DFT results

- amorphous mixed oxide of indium, gallium and zinc in the atomic proportions 3:1:1, O atom (bonded to 3 In and 1 Zn; 3.58 Å from the defect) at interstitial H (charge -1; as a hydroxyl; nearest metals Zn at 2.5 Å, Ga at 2.5 Å, Zn at 2.5 Å, In at 2.6 Å and In at 2.8 Å): r2SCAN (remark: such values missed their lab check; a learned potential made the glass; it may ionize in a larger cell; metals trap two of the electrons, and in HSE06 such forms are almost never as stable as charge +1; includes a lasting rearrangement of the glass; the sign means little, as η is near 1) nuclear quadrupole coupling constant C_Q of ¹⁷O -2.46 MHz, quadrupolar asymmetry parameter ηQ 0.98
- amorphous InGaZnO4, O atom (bonded to 2 Ga and 2 Zn at 1.89 to 2.29 Å), defect-free, quenched sample 5: r2SCAN (remark: such values missed their lab check; a learned potential made the glass) nuclear quadrupole coupling constant C_Q of ¹⁷O -1.63 MHz, quadrupolar asymmetry parameter ηQ 0.83
- amorphous mixed oxide of indium, gallium and zinc in the atomic proportions 3:1:2, O atom (bonded to 1 In, 1 Ga and 2 Zn; 2.99 Å from the defect) at interstitial H (charge +1; as a hydroxyl; nearest metals Zn at 2.3 Å, Ga at 2.4 Å, Zn at 2.7 Å, In at 2.8 Å and Ga at 2.9 Å): HSE06 on r²SCAN geometries (remark: such values missed their lab check; a learned potential made the glass) nuclear quadrupole coupling constant C_Q of ¹⁷O -2.22 MHz
- amorphous mixed oxide of indium, gallium and zinc in the atomic proportions 4:2:3, O atom (bonded to 1 In and 3 Zn; 3.02 Å from the defect) at an O vacancy (charge +2; the missing O was bonded to 1 In, 1 Ga and 2 Zn; nearest metals Zn at 2.1 Å, In at 2.5 Å, Ga at 2.6 Å, Zn at 2.7 Å and Zn at 3.5 Å): r2SCAN (remark: such values missed their lab check; a learned potential made the glass; includes a lasting rearrangement of the glass) nuclear quadrupole coupling constant C_Q of ¹⁷O 2.19 MHz, quadrupolar asymmetry parameter ηQ 0.50